We ran PET-OMat-S+D3(BJ) (machine-learned potential) on triclinic C8H7BrO2 [P-1, #2] (pressurized to 4 GPa) (remark: without LO-TO splitting) and found that its highest phonon wavenumber at q = 0 (without LO–TO splitting) is 3183 cm^-1.
When tetragonal Co2PdFe9 [P4/mmm, #123] is calculated with EAM (force field), the volume per atom is 11.8 Å3/atom.
When hexagonal ZrPdSi [P6_3mc, #186] is calculated with PBEsol, the formation energy is -0.94 eV per atom.
When orthorhombic Sn3Si2C3 [Fmm2, #42] is calculated with r²SCAN (remark: doubtful: it relaxed to a cell whose proportions differ from the given one's by over 8%), the volume per atom is 17.6 Å3/atom.